Within LDA, Co3RhCu4Al8 in Imm2, no. 44 is found to have an electronic DOS in a window of about ±0.4 eV centered on the Fermi energy of 0.153 states/eV per atom. VNi3Se4 in P-43m, no. 215 was studied in r2SCAN, where its electronic DOS in a window of about ±0.4 eV centered on the Fermi energy equals 0.863 states/eV per atom. HfTl2Ga in Fmmm, no. 69 was studied in r2SCAN, where its electronic DOS in a window of about ±0.4 eV centered on the Fermi energy equals 0.355 states/eV per atom, its G_Hill equals 35.01 GPa, its E_VRH equals 91.80 GPa, its isotropic Poisson ratio (VRH) equals 0.311, its aggregate compressional wave velocity VP equals 3.181 km/s and its polycrystalline transverse sound velocity equals 1.666 km/s. Within r2SCAN, a Sn-for-In substitution in Sc10In3Te3 in P-62m, no. 189 (1 out of 6) is found to have an electronic DOS in a window of about ±0.4 eV centered on the Fermi energy of 0.778 states/eV per atom.